According to DFT (PBEsol), Bh CoPt has a minimum optical phonon frequency ω_min at the Γ point (imaginary modes negative) of 143.7 cm^-1.
According to vdW-DF2, RuCuAl (No. 216) (+1.5% (111) biaxial strain) has a minimum optical phonon frequency ω_min at the Γ point (imaginary modes negative) of 176.6 cm^-1.
According to rigid-ion Morse (force field), SrSc2SnO6 (No. 155) has a minimum optical phonon frequency ω_min at the Γ point (imaginary modes negative) of -184.3 cm^-1.
At the PET-MAD-S 1.6 (machine-learned potential) level, Ti3Nb2Al3 (No. 193) shows a minimum optical phonon frequency ω_min at the Γ point (imaginary modes negative) of 52.92 cm^-1.